Simulation summary

Formula & Space group & Functional & Volume [Å³ per atom] \\
\hline
La3CuNi2O9 & #165 & r2SCAN & 11.3 \\
CdZn3(CN2)4 & #21 & r2SCAN+rVV10 & 13.6 \\
TlHg3Cd3SnAs3Se12 & R3 & r2SCAN+rVV10 & 29.0 \\
ScAl2B6 & #191 & r2SCAN & 8.9 \\